| compound | space group | system | method | remark | result |
|---|---|---|---|---|---|
| MgZn₃Se₄ | P4̄3m, No. 215 | boron interstitial, ordered alloy, under the most favorable growth conditions for the defect, Δμ_B = 0 eV relative to the elemental phase | r²SCAN with HSE06 band edges | a lower state may be missing; an unsure finite-size correction; not checked against measurements | formation energy with Fermi level at valence band top (charge +3) 0.52 eV |
| zinc-blende GeSi | F-43m | Ta on Si's site, in the growth that favours it most, with chemical potentials relative to the elements of -1.38 eV for Ta and 0 eV for Si | r²SCAN with HSE06 band edges | not checked against measurements | formation energy with Fermi level at valence band top (charge -1) 5.28 eV |